Simulation summary

Q: What does rev-vdW-DF2//r2SCAN+rVV10 give for the removal of one surface atom as Ir(g) on Ir(100) surface carrying 0.9 adsorbed chlorine atoms per nm², with no termination before adsorption (1.18 nm² cell) (remark: not checked against measurements; an upper bound)?
A: The removal energy of the most easily removed site found, with surface species providing any ligands is 8.13 eV.

Task: estimate the RPBE//r2SCAN+rVV10 result for the removal of one surface atom as AsF3(g) on F/GaAs(110) with 17.7 F atoms nm⁻² adsorbed on the originally clean surface (1.35 nm² cell) (remark: not checked against measurements; a rebuilt layer, which a real surface needn't reach; an upper bound).
Answer: removal energy of the most easily removed site found, with surface species providing any ligands 0.22 eV

Q: What does r2SCAN+rVV10 give for the removal of one surface atom as GeO(g) on Ge(111):Cl (1 ML Cl on the top Ge atoms) after adsorption of 7.2 O per nm² (1.25 nm² cell) (remark: not checked against measurements; a rebuilt layer, which a real surface needn't reach; an upper bound)?
A: The removal energy of the most easily removed site found, with surface species providing any ligands is 3.97 eV.

Task: estimate the rev-vdW-DF2//r2SCAN+rVV10 result for the removal of one surface atom as SiBr4(g) on Br-covered Si(111) at 2.6 Br atoms/nm², starting from the clean (2×2) reconstruction with adatoms and rest atoms (1.53 nm² cell) (remark: not checked against measurements; an upper bound).
Answer: removal energy of the most easily removed site found, with surface species providing any ligands 4.91 eV

Q: What does HSE06//r2SCAN+rVV10 give for the removal of one surface atom as LaCl3(g) on hexagonal La2O3(0001) with 5.8 HCl nm⁻² adsorbed on the initially clean surface (1.20 nm² cell) (remark: not checked against measurements; a rebuilt layer, which a real surface needn't reach; an upper bound)?
A: The removal energy of the most easily removed site found, with surface species providing any ligands is 4.59 eV.

Q: What does r2SCAN+rVV10 give for the removal of one surface atom as H2O(g) on α-quartz SiO2(10-10) with 7.6 vicinal silanols per nm², after adsorbing 6.1 HCl per nm² (1.31 nm² cell) (remark: not checked against measurements; an upper bound)?
A: The removal energy of the most easily removed site found, with surface species providing any ligands is 0.99 eV.

Q: What does RPBE//r2SCAN+rVV10 give for the removal of one surface atom as ZrF4(g) on formerly bare ZrN(100) after exchanging 4.8 N per nm² for F at 3 F per N (0.84 nm² cell) (remark: not checked against measurements; a rebuilt layer, which a real surface needn't reach; an upper bound; its electronic state is in doubt)?
A: The removal energy of the most easily removed site found, with surface species providing any ligands is 0.82 eV.

Q: What does r2SCAN+rVV10 give for the removal of one surface atom as Ag(g) on Ag(111) surface carrying 6.9 adsorbed bromine atoms per nm², with no termination before adsorption (0.86 nm² cell) (remark: not checked against measurements; a rebuilt layer, which a real surface needn't reach; an upper bound)?
A: The removal energy of the most easily removed site found, with surface species providing any ligands is 3.16 eV.